Simulation summary

Q: What does GW (G0W0 from PBE) give for cubic CsPbBr3?
A: The calculated direct band gap is 2.727 eV.

Q: What does GGA-PBEsol give for TiVN2 (space group P-6m2, no. 187) (under an applied pressure of 4 GPa)?
A: The near-Fermi-level density of states (DOS, window half-width ≈ 0.2 eV) is 0.510 states/eV per atom and the Fermi velocity averaged over the Fermi surface is 2.999 10⁵ m/s.

Task: estimate the GFN1-xTB (tight binding) result for SnZr2WS8 (space group P3m1, no. 156) (remark: doubtful: it relaxed to a cell whose proportions differ from the given one's by over 8%).
Answer: near-Fermi-level density of states (DOS, window half-width ≈ 0.4 eV) 0.402 states/eV per atom, polycrystalline shear modulus in the Voigt-Reuss-Hill approximation 16.72 GPa, modulus of elasticity (Hill average) 45.01 GPa, single-crystal elastic constant C11 101.3 GPa, single-crystal elastic constant C12 26.67 GPa and single-crystal elastic constant C13 29.26 GPa

Task: estimate the PET-OMAD-S (machine-learned potential) result for PbGa (space group I-4m2, no. 119).
Answer: atomic volume 25.0 Å^3/atom

Task: estimate the GGA-PBEsol result for Hf2ZrTiO8 (space group P-42m, no. 111) (remark: doubtful).
Answer: hole effective mass (harmonic mean over directions) 2.304 m0

Task: estimate the MACE-MPA-0 (machine-learned potential) result for CaMnAsBi (space group I4/mmm, no. 139) ((001) biaxial strain, ε = +3%).
Answer: elastic strain energy 11.26 meV per atom and ⟨σ∥⟩ (tension positive) 2.243 GPa

Task: estimate the PET-MAD-S 1.6 (machine-learned potential) result for ordered Ti0.5Zr0.5O2 (space group P-4m2, no. 115) (under an applied pressure of 4 GPa).
Answer: atomic volume 10.4 Å^3/atom

Q: What does GGA-PBEsol give for HfTiNbN3 (space group P-3m1, no. 164)?
A: The atomic volume is 10.4 Å^3/atom.